Computed values

* Mg<sub>4</sub>Te<sub>3</sub>S (space group Cm): PET-OMat-S+D3(BJ) (machine-learned potential) formation energy from the elements -0.95 eV/atom